Q: What does r2SCAN give for Ir6VW5 in Immm?
A: The L* is 80, the CIELAB a* is -1, the b* coordinate in CIELAB colour space is -3 and the chroma (C*_ab) is 3.

Q: What does r2SCAN give for BiCaF6Na in P3?
A: The size of the Ca NMR quadrupolar coupling C_Q is 0.455 MHz, the maximum calcium nuclear quadrupole resonance (NQR) frequency is 0.097 MHz, the EFG tensor eigenvalue V_zz for Bi is 3.64 ×10²¹ V/m², the asymmetry parameter of the electric field gradient at Bi is 0.00, the size of the Bi NMR quadrupolar coupling C_Q is 37.1 MHz and the maximum bismuth nuclear quadrupole resonance (NQR) frequency is 6.19 MHz.